- InB₂Sb₂As in Imm2: GGA-PBEsol lowest optical phonon at the zone centre (negative if imaginary) 60.44 cm⁻¹
- Pb2HfTiO6 in Amm2: SevenNet-l3i5 (machine-learned potential) lowest optical phonon at the zone centre (negative if imaginary) 28.32 cm⁻¹
- Hf4ZrTa5Si6 in P3: PET-OMat-S (machine-learned potential) lowest optical phonon at the zone centre (negative if imaginary) 65.79 cm⁻¹
- zinc blende Si₀.₅Ge₀.₅ in F-43m, -1.2% (110) biaxial strain: Tersoff (force field) lowest optical phonon at the zone centre (negative if imaginary) 450.4 cm⁻¹
- ordered Hf₀.₅Ti₀.₅Ge in Pmma: PET-MAD-S 1.6 (machine-learned potential) lowest optical phonon at the zone centre (negative if imaginary) -33.50 cm⁻¹
- anatase HfO₂ in I4₁/amd, +1.2% [110]/[001] shear strain: GGA-PBEsol lowest optical phonon at the zone centre (negative if imaginary) 117.0 cm⁻¹, mean electronic relative permittivity 4.140; vs experimental value: unstrained HfO2 (phase not stated): electronic permittivity = 4 (refractive index squared)
- RhCo₄Ag intermetallic in P-6: MACE-MPA-0 (machine-learned potential) lowest optical phonon at the zone centre (negative if imaginary) 117.2 cm⁻¹
- ZrCrN₂ (zirconium chromium nitride) in P4/mmm: GGA-PBEsol lowest optical phonon at the zone centre (negative if imaginary) 158.9 cm⁻¹